Y2Ir3NiAl4 [P-4m2], neutral Ni interstitial, 30-atom cell, from the pure elements / PET-OMat-S (machine-learned potential) / defect formation enthalpy ΔHf 0.8 eV
Co3Te4 (cobalt telluride) [R-3m], neutral cobalt-site vacancy (next to 6 Te), Co-rich case, periodic cell with 28 atoms / r2SCAN+rVV10 (remark: doubtful) / defect formation enthalpy ΔHf 1.5 eV
InGeS3, neutral indium-site vacancy in a sheet, 30-site supercell, all Δμ = 0 relative to the elemental phases / mBEEF (remark: doubtful: it includes the strain energy of another functional's geometry) / defect formation enthalpy ΔHf 1.6 eV
Y3PtAl3Si2 (yttrium platinum aluminum silicide) [P-62m], neutral yttrium antisite on the aluminum site, 27-site supercell, all Δμ = 0 relative to the elemental phases / r2SCAN meta-GGA / defect formation enthalpy ΔHf 1.4 eV
intermetallic PtPd6Au [P4/mmm], neutral palladium-site vacancy (next to 2 Au, 8 Pd and 2 Pt), 32-site supercell, all Δμ = 0 relative to the elemental phases / DFT (PBEsol) / defect formation enthalpy ΔHf 1.3 eV
LaTeO4F [C2/m], neutral O vacancy (site 3 of 3), 28-atom cell, from the pure elements / HSE06 hybrid DFT / defect formation enthalpy ΔHf 1.0 eV
intermetallic Mo4AgCuAl10 [Pmmm], neutral copper antisite on the molybdenum site (site 2 of 3), 32-site supercell, all Δμ = 0 relative to the elemental phases / DFT (PBEsol) / defect formation enthalpy ΔHf 0.8 eV
UPTe [I4/mmm], neutral phosphorus antisite on the tellurium site, 30-site supercell, all Δμ = 0 relative to the elemental phases / PET-OMat-S (machine-learned potential) / defect formation enthalpy ΔHf 0.3 eV
MnFeSi (manganese iron silicide) [P3m1], neutral silicon antisite on the iron site (next to 2 Mn and 6 Si), 36-site supercell, all Δμ = 0 relative to the elemental phases / MS1 (remark: not the ground state; doubtful: it includes the strain energy of another functional's geometry) / defect formation enthalpy ΔHf 2.5 eV
B4PAsSb2 [I-42m], neutral antimony antisite on the phosphorus site, 40-site supercell, all Δμ = 0 relative to the elemental phases / DFT-LDA / defect formation enthalpy ΔHf 1.5 eV
intermetallic La4PdNi [P4/mcc], neutral lanthanum-site vacancy, 24-site supercell, all Δμ = 0 relative to the elemental phases / SOGGA (remark: doubtful: it includes the strain energy of another functional's geometry) / defect formation enthalpy ΔHf 1.6 eV
La2Rh4ZnGe3 (lanthanum rhodium zinc germanide) [P-4m2], neutral rhodium antisite on the germanium site (5-fold site), 30-site supercell, all Δμ = 0 relative to the elemental phases / DFT (PBEsol) / defect formation enthalpy ΔHf 2.1 eV
intermetallic Ni5AuSn2 [Ama2], neutral gold-site vacancy, 48-site supercell, all Δμ = 0 relative to the elemental phases / PET-OMAD-S (machine-learned potential) / defect formation enthalpy ΔHf 0.3 eV
SnSi3 (tin silicide) [P3m1], neutral silicon interstitial, Si-rich case, periodic cell with 48 atoms / r2SCAN+SOC (remark: doubtful: it includes the strain energy of another functional's geometry) / defect formation enthalpy ΔHf 2.7 eV
intermetallic TaNbWCo9 [Amm2], neutral tantalum antisite on the cobalt site (next to 8 Co, 2 Nb, 1 Ta and 1 W), 24-site supercell, all Δμ = 0 relative to the elemental phases / PET-OMat-S (machine-learned potential) / defect formation enthalpy ΔHf 1.3 eV
AuSbS2 [P-1], neutral Sb vacancy, 32-atom cell, from the pure elements / rVV10 / defect formation enthalpy ΔHf 2.0 eV
BaZn3Ga [I4mm], neutral Ba vacancy, 25-atom cell, from the pure elements / PET-OMat-S (machine-learned potential) (remark: doubtful: it relaxed to a cell whose proportions differ from the given one's by over 8%) / defect formation enthalpy ΔHf 2.5 eV
GaAlAs2 (gallium aluminum arsenide) [P1], neutral krypton in an interstitial position, 24-site supercell, all Δμ = 0 relative to the elemental phases / rev-vdW-DF2 (remark: doubtful: it includes the strain energy of another functional's geometry) / defect formation enthalpy ΔHf 5.4 eV
BaBi4O6Cl2 [I4/mmm], neutral bismuth-site vacancy (site 1 of 2), 26-site supercell, all Δμ = 0 relative to the elemental phases / r2SCAN+D3(BJ) / defect formation enthalpy ΔHf 5.2 eV
La8As3P3N [R-3m], neutral La vacancy (5-fold site), 30-atom cell, from the pure elements / DFT (PBEsol) / defect formation enthalpy ΔHf 3.4 eV
ScIn2CrS6 (scandium indium chromium sulfide) [R3], neutral chromium antisite on the scandium site, 40-site supercell, all Δμ = 0 relative to the elemental phases / HSE06 hybrid DFT (remark: doubtful: it includes the strain energy of another functional's geometry) / defect formation enthalpy ΔHf 3.1 eV
intermetallic BaCo2Ga9 [P6/mmm], neutral nitrogen in an interstitial position, 24-site supercell, all Δμ = 0 relative to the elemental phases / DFT (PBEsol) / defect formation enthalpy ΔHf 0.6 eV
VW3N4 (vanadium tungsten nitride) [Pmm2], neutral nitrogen-site vacancy (next to 2 V and 4 W), 32-site supercell, all Δμ = 0 relative to the elemental phases / PET-OMat-S (machine-learned potential) / defect formation enthalpy ΔHf 1.2 eV
SrGa2B2O7 [Cmcm], neutral oxygen-site vacancy (site 1 of 4), 48-site supercell, all Δμ = 0 relative to the elemental phases / r2SCAN+D3(BJ)-ATM / defect formation enthalpy ΔHf 5.6 eV
NaMgCuF6 (sodium magnesium copper fluoride) [P312], neutral hydrogen in an interstitial position, 27-site supercell, all Δμ = 0 relative to the elemental phases / r2SCAN+rVV10 / defect formation enthalpy ΔHf -1.4 eV
GeSi2 [P63/mmc], neutral germanium interstitial, Si-rich case, periodic cell with 36 atoms / HSE06 hybrid DFT (remark: doubtful: it includes the strain energy of another functional's geometry) / defect formation enthalpy ΔHf 3.5 eV
intermetallic Pt2Cu5Zn [Pbam], neutral zinc antisite on the copper site (site 3 of 3), 32-site supercell, all Δμ = 0 relative to the elemental phases / MACE-MPA-0 (machine-learned potential) / defect formation enthalpy ΔHf -0.5 eV
intermetallic LaAg3Zn2 [P6/mmm], neutral silver-site vacancy, 36-site supercell, all Δμ = 0 relative to the elemental phases / PET-MAD-S 1.6 (machine-learned potential) / defect formation enthalpy ΔHf 1.0 eV
NbTi5O12 [C2/m], neutral H interstitial, 36-atom cell, from the pure elements / DFT (PBEsol) / defect formation enthalpy ΔHf 0.4 eV
Hf3VS8 [P2/m], neutral S vacancy (site 3 of 4), 24-atom cell, from the pure elements / SevenNet-l3i5 (machine-learned potential) (remark: doubtful: it includes the strain energy of another functional's geometry) / defect formation enthalpy ΔHf 3.2 eV
intermetallic Mg2Au9Zn [P4/mmm], neutral gold-site vacancy (site 1 of 4), 24-site supercell, all Δμ = 0 relative to the elemental phases / BEEF-vdW (remark: doubtful: it includes the strain energy of another functional's geometry) / defect formation enthalpy ΔHf 0.0 eV
Sr9In3O2 (strontium indium oxide) [P-3m1], neutral indium antisite on the strontium site (12-fold site), 28-site supercell, all Δμ = 0 relative to the elemental phases / r2SCAN meta-GGA / defect formation enthalpy ΔHf 0.9 eV